First-principles data

With r2SCAN+rVV10, we obtain for monoclinic LiY2AgTe4 (No. 10) a K0 of 45 GPa.
Calculations on orthorhombic BaPoO3 (No. 62) with r²SCAN yield a K0 of 124 GPa.
With r²SCAN, we obtain for orthorhombic ScTi5N4 (No. 47) a K0 of 196 GPa.
Calculations on rhombohedral Ca6Zr7Tc(BO3)14 (No. 148) with r²SCAN yield a K0 of 124 GPa.